Simulation summary

Q: What does r2SCAN+SOC give for Ca2CdSi (Fm-3m)?
A: The N(E) within ~0.2 eV of E_F is 0.273 states/eV per atom and the ⟨v_F⟩ is 4.509 10⁵ m/s.

Experimentally, unstrained SiO2 (phase not stated) has a band gap of 9.0 eV (indirect).
Task: estimate the PBE0 result for SiO2 (C2) (-1.5% uniaxial strain along [100]).
Answer: theoretical band gap 8.35 eV

Task: estimate the r²SCAN result for CaInAlTe4 (P4/nbm) (remark: doubtful).
Answer: average electronic part of the relative permittivity 8.168 and mean long-wavelength refractive index 2.858

Q: What does HSE06 give for CHfSiSn (P3m1)?
A: The theoretical band gap is 0.00 eV.

Q: What does r²SCAN give for AsBr2CaClPb2 (P4/mmm) (lattice fixed to that of Pb2CaSbBr2Cl)?
A: The softest optical mode frequency at q = 0 (negative if unstable) is -94.52 cm⁻¹.

Q: What does r²SCAN give for CuNiP (F-43m)?
A: The E_form is -0.27 eV atom⁻¹.

Q: What does PBEsol give for InGa3Sb4 (Amm2)?
A: The isotropic shear modulus μ (Hill approximation) is 25.93 GPa, the Young's modulus (Voigt–Reuss–Hill average) is 66.02 GPa, the ν_VRH is 0.273, the Vickers hardness (empirical model) is 3.915 GPa, the aggregate compressional wave velocity V_P is 3.852 km s⁻¹ and the transverse wave speed c_T in a polycrystalline solid is 2.152 km s⁻¹.

Q: What does r2SCAN+D4 give for Ba3O4Zn (Cmmm)?
A: The m_h* (harmonic average over directions) is 0.855 m_0.

Task: estimate the PBEsol result for Ag2Mg2P4Sr3 (P-3m1).
Answer: mean atomic volume 22.7 A^3/atom

Task: estimate the HSE06 result for HgP2 (P63/mmc) (remark: doubtful: it relaxed to a cell whose proportions differ from the given one's by over 8%).
Answer: softest optical mode frequency at q = 0 (negative if unstable) 10.30 cm⁻¹

Task: estimate the PET-OMAD-S (machine-learned potential) result for IrIn6 (P4/mmm).
Answer: softest optical mode frequency at q = 0 (negative if unstable) 37.01 cm⁻¹

Task: estimate the vdW-DF3-opt2 result for CoCuTiW (Pmmm).
Answer: N(E) within ~0.4 eV of E_F 0.905 states/eV per atom